Within HSE06, MgHg₃O₄ [Cmmm] is found to have a density of states within about 0.4 eV of the Fermi level of 0.073 states/eV per atom and a highest zone-centre vibration of the computed cell of 439.7 cm⁻¹.
Within PBEsol, Ta₄ZrNb [P2/m] is found to have a density of states within about 0.4 eV of the Fermi level of 1.395 states/eV per atom, a highest zone-centre vibration of the computed cell of 175.8 cm⁻¹ and an energy of mixing from Ta2Nb and Ta2Zr in the I4/mmm structure of 26.32 meV/atom.
AgNiAu₃Sn [R3m] was studied in r2SCAN, where its density of states within about 0.4 eV of the Fermi level equals 0.463 states/eV per atom and its highest zone-centre vibration of the computed cell equals 253.3 cm⁻¹.
Within TASK, Cu₅Ge [P2/m] is found to have a density of states within about 0.4 eV of the Fermi level of 0.282 states/eV per atom.
Within r2SCAN+SOC, NbVAl [Imma] is found to have a density of states within about 0.4 eV of the Fermi level of 0.828 states/eV per atom.
Cd₃HgSn₄S₄ [Cm] (+2% [001] uniaxial strain, lateral dimensions fixed) was studied in r2SCAN, where its density of states within about 0.4 eV of the Fermi level equals 0.198 states/eV per atom.
BaPdZnGa [Cm] was studied in r2SCAN, where its density of states within about 0.4 eV of the Fermi level equals 0.568 states/eV per atom.
La₄SnSe₂S [I4/mmm] was studied in PBEsol, where its density of states within about 0.4 eV of the Fermi level equals 0.474 states/eV per atom, its shear modulus (Hill average) equals 36.25 GPa, its Young's modulus (Hill average) equals 92.66 GPa, its elastic constant C11 equals 168.4 GPa, its elastic constant C12 equals 17.65 GPa and its elastic constant C13 equals 17.96 GPa.